Simulation summary

The reaction O-H* + GaMe3 → O-GaMe2* + CH4 (first ligand exchange) on OH-covered a-InGaZnO4 with 6.9 OH sites per nm² (cell area 1.16 nm²) was studied in r²SCAN+rVV10 (remark: one patch of a glass that a learned potential made; charges from the smooth valence density), where its Bader charge on the reacting H atom in the transition state equals 0.43 e, its Bader charge on the reacting Ga atom in the transition state equals 1.42 e and its Bader charge on the reacting C atom in the transition state equals -0.45 e.